Computed values

The (010) surface of TiPd5Au4 (Cmmm) was studied in DFT (r2SCAN), where its surface energy equals 0.9 J/m^2.

a (100)-oriented Al2Li2N4OSr3 surface (P2_1/c) was studied in DFT (r2SCAN), where its surface energy equals 1.1 J/m^2.

Within DFT (r2SCAN), the (021) surface of Hf3ZrO (Cm) is found to have a surface energy of 2.0 J/m^2.

Within DFT (r2SCAN), the (011) surface of Hf7AsO16 (P1) is found to have a surface energy of 1.3 J/m^2.

a (10-1)-oriented Ba24Hf5HgO36 surface (P-1) was studied in DFT (r2SCAN) (remark: may be polar), where its surface energy equals 0.8 J/m^2.

Within DFT (r2SCAN), a (100)-oriented K2O4Pb3 surface (P1) is found to have a surface energy of 0.2 J/m^2.

The (110) surface of HgZnSi2As4 (I-4) was studied in r2SCAN+rVV10, where its surface energy equals 0.8 J/m^2.

Within DFT (r2SCAN), a (100)-oriented Al7O12Sc surface (Pc) (another cut) is found to have a surface energy of 1.7 J/m^2.

a (11-1)-oriented Ga6GdO36Y17 surface (Cm) was studied in DFT (r2SCAN), where its surface energy equals 1.1 J/m^2.

a (211)-oriented Mg17Si12 surface (I-43m) was studied in DFT (r2SCAN), where its surface energy equals 0.5 J/m^2.

Within r2SCAN+rVV10, a (310)-oriented AgBe5Cu9Si5Te20 surface (I-4) (remark: may be polar) is found to have a surface energy of 0.6 J/m^2.

Within DFT (r2SCAN), a (20-1)-oriented Hf2OsSi2 surface (C2/m) is found to have a surface energy of 1.8 J/m^2.

a (211)-oriented BiCu2O4 surface (I4_1/a) was studied in r2SCAN+U+rVV10 (remark: may be polar), where its surface energy equals 1.1 J/m^2.

The (-221) surface of Ti5N4 (P-1) was studied in DFT (r2SCAN), where its surface energy equals 1.7 J/m^2.

Within DFT (r2SCAN), the (001) surface of Rh3ZnGeTe (P4/nmm) is found to have a surface energy of 0.1 J/m^2.

Within r2SCAN+rVV10, the (211) surface of cubic BaTiO3 (Pm-3m) (remark: may be polar) is found to have a surface energy of 2.4 J/m^2.